First-principles data

BaRhTaO$_6$ (P312, #149) | r2SCAN shifted to the HSE06 gap | n at 589 nm: 1.41
PtCrSnO$_6$ (P4$_2$nm, #102) | r2SCAN+SOC | magnetocrystalline anisotropy constant: 0.055 MJ/m³ | MAE: 0.034 meV per magnetic atom
C14 Laves phase ZrRe$_2$ | DFT (r2SCAN) | lowest volume plasmon energy E$_p$: 21.69 eV | hyperbolic bandwidth: 0.00 eV
Ti2VGe (P4/mmm) | DFT (r2SCAN) (remark: With all its spins parallel, the crystal lies 15 meV per spin above this order in r2SCAN, which is far less than in the model. So its spins don't follow the model, and none of these values can be relied on) | Weiss temperature θ$_W$: -109 K